- Ca6NiAs2 (P-62m): PET-OMat-S (machine-learned potential) volume 27 Å3/atom
- Hf4Cu4Ge2Si2Bi3Sb (Fmm2): PET-OMat-S (machine-learned potential) volume 19 Å3/atom